r2SCAN gives Au-197 Mossbauer data on Au2PuZn3 in #191 a quadrupole splitting (Au) of -1.37 mm/s, a field gradient Vzz (Au) of -12.9 ×10²¹ V/m² and a field gradient's asymmetry (Au) of 0.00.
r2SCAN gives Ge2Pd2Y in #129 a shear modulus of 30.6 GPa, a Young's modulus of 84.8 GPa and a universal anisotropy index of 0.39.
r2SCAN predicts that the 197Au Mössbauer spectrum of La2RhAu in Amm2 has a quadrupole splitting (Au) of -1.50 mm/s, a field gradient Vzz (Au) of -12.8 ×10²¹ V/m² and a field gradient's asymmetry (Au) of 0.80.
r2SCAN+rVV10 predicts that As2Ca2Hg in #36 has a field gradient Vzz (Hg) of 13.9 ×10²¹ V/m², a field gradient's asymmetry (Hg) of 0.48, a quadrupole coupling size (Hg) of 130 MHz and a highest NQR line (Hg) of 67.4 MHz.
r2SCAN + SOC predicts that Al9Mn2Y in #191 has a magnetic anisotropy constant of 0.042 MJ/m³ and a magnetic anisotropy energy of 0.026 meV per magnetic atom.
r2SCAN gives Ir-193 Mossbauer data on AlIrO6Pb in #163 a quadrupole splitting (Ir) of 1.88 mm/s, a field gradient Vzz (Ir) of 12.2 ×10²¹ V/m² and a field gradient's asymmetry (Ir) of 0.00.
r2SCAN+U shifted to the HSE06 gap predicts that F2MgMnO8P2V in #1 has a direct absorption at 589 nm of 8.7 per μm.
r2SCAN gives LaMg2PtGa in I4mm a field gradient Vzz (Pt) of -23.3 ×10²¹ V/m² and a field gradient's asymmetry (Pt) of 0.00.
r2SCAN+U predicts that CrO8VY2 in #22 has a rms displacement along one axis at 298 K (Y) of 0.069 Å, a rms displacement along one axis at 298 K (Cr) of 0.067 Å, a rms displacement along one axis at 298 K (V) of 0.065 Å and a rms displacement along one axis at 298 K (O) of 0.095 Å.
r2SCAN with HSE06 band edges predicts that O_i in O3W in #113 (under the most favorable growth conditions for the defect) (remark: The perfect crystal gains by a distortion that a defect or a carrier set off in another calculation, so it is probably unstable at 0 K, and these numbers are for the undistorted form) has a formation energy with Fermi level at valence band top (charge +2) of 0.05 eV, a formation energy with Fermi level at valence band top (charge +1) of 1.27 eV, a formation energy with Fermi level at valence band top (charge 0) of 2.69 eV, a formation energy with Fermi level at valence band top (charge -1) of 5.17 eV and a formation energy with Fermi level at valence band top (charge -2) of 6.80 eV.
r2SCAN predicts that FeLi4N2 in #2 has an electron mass (at 15° from b) of 1.1 m_e, an electron mass (at 13° from [10−1]) of 2.6 m_e and an electron mass (at 19° from [111]) of 2.8 m_e.
r2SCAN+rVV10 gives Au-197 Mossbauer data on Au4FrP2Rb in #119 a quadrupole splitting (Au) of -6.69 mm/s, a field gradient Vzz (Au) of -61.4 ×10²¹ V/m² and a field gradient's asymmetry (Au) of 0.41.